Computed values

2H-WSSe (space group P63mc, no. 186), +1% (0001) biaxial strain / r2SCAN+D3(BJ) / lowest optical phonon frequency at Γ (imaginary shown as negative): 23.98 cm-1
beta-tridymite SiO2 (space group P63/mmc), +1.6% uniaxial strain along [0001] / RPBE / lowest optical phonon frequency at Γ (imaginary shown as negative): -114.2 cm-1
hexagonal ordered AlSe0.5S0.5 (space group P-6m2, no. 187), -1.6% (0001) biaxial strain / PBE+D3(BJ) / lowest optical phonon frequency at Γ (imaginary shown as negative): 25.36 cm-1
awaruite (Ni3Fe) / GGA-PBEsol / lowest optical phonon frequency at Γ (imaginary shown as negative): 209.7 cm-1
tetragonal SrFeSnBi (space group I4/mmm, no. 139) / MACE-MPA-0 (machine-learned potential) / lowest optical phonon frequency at Γ (imaginary shown as negative): -50.15 cm-1
cubic perovskite CaMoO3 / GGA-PBEsol / lowest optical phonon frequency at Γ (imaginary shown as negative): -37.41 cm-1
trigonal LiAlS2 (space group P3m1, no. 156), -1.5% (0001) biaxial strain / PET-OMat-S (machine-learned potential) / lowest optical phonon frequency at Γ (imaginary shown as negative): 88.28 cm-1
WMoN2 (space group P63/mmc) / LDA / lowest optical phonon frequency at Γ (imaginary shown as negative): 82.73 cm-1